Simulation summary

| compound | symmetry | system | functional | remark | log₁₀ of the permeability Φ (atoms m⁻¹ s⁻¹) at 100 °C | log₁₀ of the permeability Φ (atoms m⁻¹ s⁻¹) at 400 °C | log₁₀ of the permeability Φ (atoms m⁻¹ s⁻¹) at 800 °C |
|---|---|---|---|---|---|---|---|
| Ti | P63/mmc, No. 194 | interstitial P diffusion, along the fastest axis, which lies in the (001) plane, P2 pressure of 1 bar, dilute-solution approximation, ignoring compound phases | r²SCAN+rVV10 + harmonic transition-state theory on rescaled r²SCAN geometries and vibrations | not checked against measurements; reaching this path from the most stable site may cost more; beyond the dilute limit, so only a formal value | 38.3 | 29.4 | 25.3 |
| Os | P63/mmc, No. 194 | interstitial F diffusion, ∥ [001] (fastest axis), P_HF = P_H2 = 1 bar, dilute behavior assumed, formation of compound phases excluded | PBEsol + harmonic transition-state theory on rescaled r²SCAN geometries and vibrations | not checked against measurements; reaching this path from the most stable site may cost more | -104.4 | -49.9 | -24.6 |